First-principles data

Task: estimate the PET-MAD-S 1.6 (machine-learned potential) result for Li2SnPbI6 [P4/mmm].
Answer: energy of formation -0.74 eV per atom